DFT results

[DFT-HSE06] vacant O site near the interface of amorphous Al2O3 on bixbyite-phase In2O3(001), 2.4 Å into the bixbyite In2O3 from interface 1, at a site bonded to 4 In (remark: one site in one model): net spin magnetic moment in charge state +2 = 0.00 Bohr magnetons, closest In–In distance across the vacancy at charge +2 = 3.66 angstrom
[DFT-HSE06] substitutional silicon (Si_Zn) with additional hydrogen near the a-Al2O3/a-InGaZn4O7 heterointerface, d_int = 2.6 Å (in a-InGaZn4O7, from interface #1) (remark: one site in one model): net spin magnetic moment in charge state +1 = 0.00 Bohr magnetons
[DFT-HSE06] V_O with added S near the a-Al2O3/a-In3GaZn2O8 interface, d_int = 0.4 Å (in a-Al2O3, from interface #1) (remark: one site in one model): net spin magnetic moment in charge state +3 = 1 Bohr magnetons, nearest-neighbor distance of the S atom, to O, charge state +3 = 1.59 angstrom, net atomic charge on the S atom from IAO population analysis, charge state +3 = 0.54 e, largest Hirshfeld atomic magnetic moment, on S, in charge state +3 = 0.56 Bohr magnetons
[DFT-HSE06] a Si dangling bond (backed by two Si and one O) near the interface of HfO2/nitrided SiO2 on Si(001), 0.4 Å into the Si from interface 1, the upper (001) face of Si against SiO2 (remark: one site in one model): net spin magnetic moment in charge state -1 = 0.00 Bohr magnetons, nearest-neighbor distance of the Si atom, to O, charge state -1 = 1.717 angstrom, net atomic charge on the Si atom from IAO population analysis, charge state -1 = 0.24 e
[DFT-HSE06] F_Se in free-standing monolayer 1T-PtSe2 (remark: may be a broken-symmetry spin state; such sites, shapes and spins missed their lab check): total spin moment, charge state -1 = 0.0 Bohr magnetons
[DFT-HSE06] V_O with added N near the a-HfO2/a-InGa3Zn2O8 interface, d_int = 5.8 Å (in a-HfO2, from interface #1) (remark: one site in one model): net spin magnetic moment in charge state 0 = 1 Bohr magnetons, nearest-neighbor distance of the N atom, to Hf, charge state 0 = 2.115 angstrom, net atomic charge on the N atom from IAO population analysis, charge state 0 = -0.69 e, largest Hirshfeld atomic magnetic moment, on N, in charge state 0 = 0.76 Bohr magnetons
[rev-vdW-DF2 on r2SCAN+rVV10 geometries] free-standing monolayer h-BN with a single B vacancy, in a periodic sheet of 71 atoms: net spin magnetic moment μs = 1 Bohr magnetons, size of the largest atomic moment that opposes the main one (in its PAW sphere) = 0.38 μB, size of the largest atomic moment (in its PAW sphere) = 0.52 μB
[DFT-HSE06] an N vacancy near the interface of Si3N4 on Si(111), 5.1 Å into the amorphous Si3N4 from interface 2, at a site bonded to 3 Si (remark: one site in one model): net spin magnetic moment in charge state +1 = 0.00 Bohr magnetons, closest Si–Si distance across the vacancy at charge +1 = 2.54 angstrom